First-principles data

Within optB88-vdW//rev-vdW-DF2, the reaction Al(C2H5)(hfac)* → Al(C2H5)* + hfac* on Al/Cu-terminated η2-CuAl(001) (axes b < c < a) (hfac: hexafluoroacetylacetonate) (remark: this method puts whole depositions too far uphill) is found to have a reaction energy (each species adsorbed separately) of 1.13 eV.
B on Al's site next to a vacancy of N in wurtzite AlN (space group P63mc) (charge +3, Cs symmetry, atom: the defect's B, with 3 N as neighbours) was studied in r2SCAN, where its single-atom (Einstein) wavenumber (stiffest axis, with all other atoms held) equals 829 cm-1, its single-atom (Einstein) wavenumber (middle axis, with all other atoms held) equals 804 cm-1 and its single-atom (Einstein) wavenumber (softest axis, with all other atoms held) equals 686 cm-1.
Within LDA, rutile TiO2 with 1 Lu for Ti and 1 interstitial H in 16 formula units (lowest arrangement found, stress-free, space group P1, the ideal rutile cell's axes a ≤ b, single domain at 0 K and fixed strain) (remark: the same calculation in r2SCAN+rVV10 missed its lab check; the rutile cell can't hold a distortion that may lower it; the cell is polar, so this may be a frozen ferroelectric's response; undoped rutile TiO2 comes out much too soft) is found to have a mean static permittivity of 184, a static permittivity along a of 128, a static permittivity along b of 157 and a static permittivity along c of 267.
Within binary-encounter-Bethe (BEB) theory on Hartree-Fock orbitals with an ωB97M-V threshold, gaseous Te(tBu)Cl (name: (tert-butyl)chlorotellurium) (remark: not checked against measurements) is found to have a total electron-impact ionization cross section at 70 eV of 18.6 Å², a total electron-impact ionization cross section at 100 eV of 17.7 Å², a total electron-impact ionization cross section at 200 eV of 13.6 Å², a total electron-impact ionization cross section at 500 eV of 7.77 Å² and a total electron-impact ionization cross section at 1000 eV of 4.66 Å².
Within ωB97X-D3(BJ), the protonolysis reaction SiBr3NH2(g) + NH3(g) → SiBr2(NH2)2(g) + HBr(g) is found to have a reaction entropy at 298 K and 1 bar of -9.0 J/(mol K) and a zero-point contribution to the reaction enthalpy of -6.0 kJ/mol.
Within RPBE + transition-state theory with a kT/h prefactor, a Si dangling bond backed by two Si and one Ge near the SiO2/Si0.5Ge0.5(001) interface, with the Si0.5Ge0.5 strained to Si (0.8 Å into the Si0.5Ge0.5 from interface 2, total charge 0, reaction: Si• + NH3 → Si-NH2 + H) (remark: one path at one site in one model; the bonds that change differ from those named; the released atom ends up bonded, not free; not checked against measurements) is found to have a log10 of the zero-point-corrected reverse rate per second (at 125 °C) of 4.8 and a log10 of the zero-point-corrected reverse rate per second (at 400 °C) of 8.3.
the elementary step SiFI3* → SiI3* + F* on Si-terminated MoSi2(10-11) (hexagonal phase) was studied in harmonic transition-state theory on optB88-vdW//rev-vdW-DF2 (remark: the same calculation in rev-vdW-DF2 missed its lab check on barriers; the surface itself rearranges; an adsorbate has partly split), where its log10 of the backward rate constant in s⁻¹ (300 °C, per site at unit coverages) equals -3.5.
Within r2SCAN, Sr on Hf's site next to a vacancy of O in monoclinic HfO2 (space group P21/c) (on the O site with 3 Hf neighbours at a mean 2.08 Å, net spin 1 μB at charge +1 and 0 μB at charge 0) (remark: one charge is never the lowest (negative U); one charge would lose its carrier to a band; from an extrapolated curve; such barriers missed their lab check, and real ones can be far lower) is found to have a classical capture barrier from the configuration-coordinate curves (electron capture at charge +1) of 1.81 eV.